Computed values

| compound | space group | method | E_f [eV per atom] | expt. |
|---|---|---|---|---|
| Ba₄Sc₂Zr₂O₁₁ (barium scandium zirconium oxide) | P4/mmm | r2SCAN meta-GGA | -3.50 | - |
| Cs₂CuPdI₅ (cesium copper palladium iodide) | P4/mmm | r2SCAN meta-GGA | -0.89 | - |
| Sb₇P | R3m | r²SCAN+D4 | 0.06 | - |
| Ti₂NbN₄ (titanium niobium nitride) | P3̄m1 | r2SCAN meta-GGA | -1.28 | - |
| YNb₄S₈ (yttrium niobium sulfide) | P6₃/mmc | r2SCAN meta-GGA | -1.56 | - |
| Hf-Ta-Fe compound Hf₂Ta₅Fe₆ | R3̄m | r2SCAN meta-GGA | -0.10 | - |
| HAsO3 | C2/c | rev-vdW-DF2 | -1.12 | - |
| titanium trialuminide | I4/mmm | r2SCAN meta-GGA | -0.44 | TiAl3 (γ, I4/mmm): formation enthalpy = -142.3 kJ/mol |
| rubidium lead bromide | Cmcm | r²SCAN+rVV10 | -1.45 | - |
| Rh-Hf-Ga compound Rh₂HfGa | I4/mmm | r2SCAN meta-GGA | -0.98 | - |
| chalcopyrite CdGeAs2 | I-42d | r2SCAN meta-GGA | -0.15 | formation enthalpy = -64.8 kJ/mol |
| Co₃As (cobalt arsenide) | Cmcm | r2SCAN meta-GGA | 0.14 | - |
| Mg₁₅ZnS₁₆ (magnesium zinc sulfide) | I4̄3m | r2SCAN meta-GGA | -1.60 | - |
| Sr2CaTi3Si3 | P63/mcm | r2SCAN meta-GGA | -0.10 | - |
| Hg(NH2)Cl | Pmma | vdW-DF3-opt2 | -0.41 | - |
| Lu-Pt-Cu-Be compound Lu₆Pt₁₄Cu₇Be | P1̄ | r2SCAN meta-GGA | -0.84 | - |
| Hf₂Hg₂B₃ (hafnium mercury boride) | R3̄m | r2SCAN meta-GGA | -0.70 | - |
| TiGe₆NbMoF₂₄ | C2/c | r²SCAN+U+rVV10 | -2.67 | - |
| Mg₃Be₄Te₇ (magnesium beryllium telluride) | P2₁ | r2SCAN meta-GGA | -0.68 | - |
| RhIrP (rhodium iridium phosphide) | P4₂/mmc | r2SCAN meta-GGA | -0.66 | - |
| ytterbium | Fm3̄m | r2SCAN meta-GGA | 0.00 | - |
| Al₂Si₂O₇ | P3̄1m | r2SCAN meta-GGA | -3.13 | Al2Si2O7 (metakaolinite): formation enthalpy = -792.7 kcal/mol (298 K) |
| Na₃Ca₂NbO₆ (sodium calcium niobium oxide) | Fddd | r2SCAN meta-GGA | -2.73 | - |
| Rb₄Hf₅O₁₂ (rubidium hafnium oxide) | P3̄ | r²SCAN+rVV10 | -3.22 | - |
| Ag2ZnSnS4 | Pm | r²SCAN+rVV10 | -0.42 | - |
| Mg2Al2GeTe3 | P21 | HSE06 hybrid DFT | -0.59 | - |
| ThRh₂As (thorium rhodium arsenide) | Cmcm | r²SCAN+rVV10 | -0.98 | - |
| Mg2HfSn2Se8 | P21 | r²SCAN+rVV10 | -0.97 | - |
| cadmium stannate | Pbca | r2SCAN meta-GGA | -1.52 | - |
| Al₃O₄F | Cmcm | PBE0 | -3.16 | - |
| MgNiO3 | C2/m | r²SCAN+rVV10 | -1.77 | - |
| W₂Mo₂C₃O₂ | R3̄m | r2SCAN meta-GGA | -0.78 | - |